With r²SCAN+D3(BJ), we obtain for the point defect In(Sn) (next to 6 S) in ZrSnS₂Te₂ (P3m1, No. 156) (1/8 substitution) a lattice parameter a of 3.837 Å, a cell parameter along the c axis of 25.45 Å, a mean distance between the dopant and its 6 nearest neighbours of 2.661 Å and a change in average atomic volume of -0.650 %.